First-principles data

single bromine atom on a suspended graphene membrane with one six-membered ring removed and the 6 pore-rim atoms replaced by oxygen by r²SCAN+rVV10 (remark: r2SCAN+rVV10 missed the one such barrier measured) → energy at the permeation saddle point (free-atom limit taken as zero) 0.40 eV, energy relative to ½ Br2 (at the transition state for passing through) 1.56 eV
one Mo atom on free-standing pristine monolayer 1H-MoSe2 by r²SCAN+rVV10 (remark: this method missed its lab check) → ΔE_TS for atom permeation, referenced to the gas-phase atom -0.17 eV, energy relative to bulk Mo at the transition state for passing through 5.82 eV
lone Nb atom on a substrate-free pristine 1H-WS₂ single layer by RPBE on r²SCAN+rVV10 geometries (remark: the same calculation in r2SCAN+rVV10 missed its lab check) → ΔE_TS for atom permeation, referenced to the gas-phase atom 1.74 eV
one Ag atom on free-standing monolayer 1H-MoS2 with a 21.8° tilt boundary of pentagons and heptagons, with S-S bonds by HSE06+rVV10 on r²SCAN+rVV10 geometries (remark: the same calculation in r2SCAN+rVV10 missed its lab check; the path didn't fully converge) → ΔE_TS for atom permeation, referenced to the gas-phase atom -0.46 eV, transition-state energy for passing through the sheet, relative to an adatom on the pristine sheet 0.27 eV
one W atom on free-standing single-layer 1H-MoS₂ with a lone substitutional Nb on one Mo position by r²SCAN+rVV10 (remark: this method missed its lab check; the path crosses beside the opening) → ΔE_TS for atom permeation, referenced to the gas-phase atom -1.46 eV, energy relative to bulk W at the transition state for passing through 6.90 eV, transition-state energy for passing through the sheet, relative to an adatom on the pristine sheet 0.47 eV
one copper atom on an unsupported 1T-phase PtSe₂ monolayer with one selenium vacancy on the upper side by HSE06+rVV10 on r²SCAN+rVV10 geometries (remark: the same calculation in r2SCAN+rVV10 missed its lab check; the highest hop lies on one face, not in the crossing) → ΔE_TS for atom permeation, referenced to the gas-phase atom -1.73 eV, transition-state energy for passing through the sheet, relative to an adatom on the pristine sheet -0.01 eV
one Fe atom on free-standing monolayer 1H-TaS2 with O in place of one S of the upper face by rev-vdW-DF2 (remark: the same calculation in r2SCAN+rVV10 missed its lab check; the path crosses beside the opening) → ΔE_TS for atom permeation, referenced to the gas-phase atom -2.08 eV, energy relative to bulk Fe at the transition state for passing through 2.95 eV, transition-state energy for passing through the sheet, relative to an adatom on the pristine sheet 2.25 eV
one Sc atom on free-standing monolayer 1T-PtSe2 with one Se vacancy in the upper face by r²SCAN+rVV10 (remark: this method missed its lab check) → ΔE_TS for atom permeation, referenced to the gas-phase atom -5.15 eV, energy relative to bulk Sc at the transition state for passing through -0.95 eV, transition-state energy for passing through the sheet, relative to an adatom on the pristine sheet -0.69 eV
lone Ir atom on free-standing graphene with a triangular tetravacancy (central C and its three neighbours missing) singly H-terminated at its 6 rim sites by RPBE on r²SCAN+rVV10 geometries (remark: the same calculation in r2SCAN+rVV10 missed its lab check) → ΔE_TS for atom permeation, referenced to the gas-phase atom -1.13 eV, transition-state energy for passing through the sheet, relative to an adatom on the pristine sheet -0.48 eV
one manganese atom on an unsupported 1T-phase PtS₂ monolayer with one sulfur vacancy on the upper side by rev-vdW-DF2 on r²SCAN+rVV10 geometries (remark: the same calculation in r2SCAN+rVV10 missed its lab check) → ΔE_TS for atom permeation, referenced to the gas-phase atom -1.93 eV, transition-state energy for passing through the sheet, relative to an adatom on the pristine sheet 0.78 eV
Nb adatom on free-standing graphene with a F-passivated six-atom pore (one ring missing), one F on each of the 6 rim atoms by r²SCAN+rVV10 (remark: this method missed its lab check) → ΔE_TS for atom permeation, referenced to the gas-phase atom -1.18 eV, energy relative to bulk Nb at the transition state for passing through 5.58 eV, transition-state energy for passing through the sheet, relative to an adatom on the pristine sheet 0.06 eV
one manganese atom on an unsupported 1T-phase SnS₂ monolayer with one sulfur vacancy on the upper side by RPBE on r²SCAN+rVV10 geometries (remark: the same calculation in r2SCAN+rVV10 missed its lab check) → ΔE_TS for atom permeation, referenced to the gas-phase atom -2.76 eV, transition-state energy for passing through the sheet, relative to an adatom on the pristine sheet 0.07 eV